crystal & symmetry & system & functional & remark & result \\
\hline
HCHO* dissociation to HCO* + H* on CH2CHCH2/Ir(111) with 2.9 CH2CHCH2 species/nm² & - & A = 1.03 nm² & optB88-vdW//rev-vdW-DF2 & the same calculation in rev-vdW-DF2 missed its lab check on clean surfaces' barriers; the saddle is mainly another motion than the bond's breaking & activation barrier from the adsorbed reactant 0.15 eV; reverse activation barrier from the separately adsorbed products 0.74 eV \\
monoclinic hafnium oxide & P2_1/c, No. 14 & Cu incorporated on the Hf sublattice (Cu_{Hf}), -2 charge state with 1 unpaired electron, Cu relaxed away from the lattice site, without free-carrier scattering, 1e20 defects per cm³, orientationally averaged & r2SCAN + T-matrix and Boltzmann transport & this method missed its lab check on dopants that give free carriers; leaves out scattering by the defect's spin or reorientation; the host's anharmonic force constants fit less well than usual & lattice thermal conductivity at 300 K (with only the defect's mass change) 12.4 W/(m K) \\